GGA-PBEsol run on Zr3Cu in Pm-3m finished: DOS within ~0.2 eV of EF = 1.226 states/eV per atom, average vF = 2.986 10⁵ m/s
HSE06 run on La2Ir3CuGa4 in P-4m2, (110) biaxial strain, ε∥ = +2%, ε⊥ = 0 finished: DOS within ~0.2 eV of EF = 0.585 states/eV per atom, strain energy = 12.05 meV atom⁻¹, mean in-plane stress (negative in compression) = 4.854 GPa
TM run on V2MoO6 in P-31m finished: DOS within ~0.2 eV of EF = 0.293 states/eV per atom, spin polarization P close to the Fermi level = 94.73 %, largest atomic spin magnetic moment = 1.389 μB
SCAN run on PbGeSi in P-3m1, (0001) biaxial strain, ε∥ = +2.4%, ε⊥ = 0 finished: DOS within ~0.2 eV of EF = 0.490 states/eV per atom
r²SCAN+rVV10 run on Ta2GaCl6 in C2/m, biaxially strained by -1.5% in the (001) plane finished: DOS within ~0.2 eV of EF = 0.121 states/eV per atom, strain energy = 3.291 meV atom⁻¹, mean in-plane stress (negative in compression) = -1.338 GPa
GGA-PBEsol run on Ti2VPtN in P4/mmm, -1.5% biaxial strain in the (110) plane finished: DOS within ~0.2 eV of EF = 0.662 states/eV per atom, strain energy = 8.500 meV atom⁻¹, mean in-plane stress (negative in compression) = -6.973 GPa
GGA-PBEsol run on AgCu8 in P-31m, -0.5% uniaxial deformation along [1-100] (remark: doubtful: the k-mesh, or the interpolation on it, may be too coarse) finished: DOS within ~0.2 eV of EF = 0.264 states/eV per atom
HSE06 run on RuPt6Ag3 in P3m1 finished: DOS within ~0.2 eV of EF = 0.639 states/eV per atom
GGA-PBEsol run on CoAgInSb in Pmn21, in the CoNiInSb lattice finished: DOS within ~0.2 eV of EF = 0.443 states/eV per atom
r²SCAN run on ZrNbP2 in P-6m2, at 5 GPa finished: DOS within ~0.2 eV of EF = 0.613 states/eV per atom, average vF = 3.708 10⁵ m/s
GGA-PBEsol run on NbPt2 in Fd-3m finished: DOS within ~0.2 eV of EF = 1.095 states/eV per atom, G_Hill = 130.0 GPa, VRH-averaged elastic modulus E = 335.9 GPa, elastic stiffness constant C12 = 207.6 GPa, elastic stiffness constant C44 = 164.3 GPa, aggregate shear-wave velocity VS = 2.808 km/s
revTPSS run on NiAs-type IrSn in P63/mmc, +1.5% biaxial strain in the (11-20) plane finished: DOS within ~0.2 eV of EF = 0.372 states/eV per atom, average vF = 8.134 10⁵ m/s, strain energy = 5.472 meV atom⁻¹, mean in-plane stress (negative in compression) = 2.843 GPa